First-principles data

Task: estimate the HISS result for a V_N–2F complex near the interface of SiO2 on the polar Al0.25Ga0.75N faces (in Al0.25Ga0.75N, 1.3 Å from the metal-polar Al0.25Ga0.75N(0001)/SiO2 interface (no. 1)) (remark: one site in one model; shallow levels aren't counted; includes a wider rearrangement of the stack; the defect moves or rebonds away from this site; its depth differs with its charge).
Answer: thermodynamically stable charge state for E_F at the Al0.25Ga0.75N valence band maximum 1 e and stable charge state at the CBM of Al0.25Ga0.75N -2 e

Task: estimate the HISS result for a Ga vacancy with added H near the interface of Si3N4 on the polar faces of Al0.25Ga0.75N (in Al0.25Ga0.75N, 3.2 Å from the metal-polar Al0.25Ga0.75N(0001)/Si3N4 interface (no. 1)) (remark: one site in one model; shallow levels aren't counted; the defect moves or rebonds away from this site; includes a wider rearrangement of the stack; a broken-symmetry spin state).
Answer: thermodynamically stable charge state for E_F at the Al0.25Ga0.75N valence band maximum 4 e and stable charge state at the CBM of Al0.25Ga0.75N -2 e